Computed values

MnRuBiP₃ (Pm, no. 6) | v2-sregTM | computed band gap 0.00 eV
4H-Ag (P6₃/mmc, no. 194), substitutional Sb atom (site 1 of 2), 1/36 substitution | mBEEF | density of states within about 0.4 eV of the Fermi level 0.277 states/eV per atom
Mo₃Te₄ (R3̄, no. 148), Br at the Te position (3-fold site), 1/16 substitution | r2SCAN | lattice constant a 10.39 Å | lattice constant c 11.86 Å | mean distance from the doped site to its 3 nearest neighbours 2.633 Å | change in volume per atom -0.356 %
TaRh₄ (I4/mmm, no. 139) | PBEsol | bulk modulus 274 GPa
Pd5Au2Al (I4/mmm) | GAM | density of states within about 0.4 eV of the Fermi level 0.763 states/eV per atom
W₂Mo₃N₅ (P6̄m2, no. 187), P at the N position (site 1 of 3), with 20% phosphorus | HSE12 | density of states within about 0.4 eV of the Fermi level 0.420 states/eV per atom
Al₈P₅Sb₃ (Amm2, no. 38) | r2SCAN | lattice constant a 4.058 Å | lattice constant b 8.127 Å | lattice constant c 22.86 Å
Zn₃TlInSe₆ (R3, no. 146) | PBEsol | elastic constant C33 84.02 GPa | elastic constant C44 15.79 GPa | highest zone-centre vibration of the computed cell 235.2 cm⁻¹ | energy of mixing from Zn3In2Se6 and Zn3Tl2Se6 in the R3 structure 0.399 meV/atom | Poisson's ratio (Hill average) 0.291 | longitudinal speed of sound in a polycrystal 3.431 km/s
W₃CoB₃ (Cmcm, no. 63) | PBEsol | density of states within about 0.4 eV of the Fermi level 0.425 states/eV per atom
U₃As₄ (I4̄3d, no. 220), Y at the U position, 1/12 substitution | PBEsol+D3(BJ) (remark: doubtful: it includes the strain energy of another functional's geometry) | substitution energy -1.69 eV
Ba₆NiCu (112̄0) surface (P3̄1c, no. 163), 7.6 Å thick | PBEsol | density of states within about 0.2 eV of the Fermi level 1.051 states/eV per atom
HfZrTi2Fe4Ir4Ga4 (I-42m) | PBEsol | volume 13.8 Å³/atom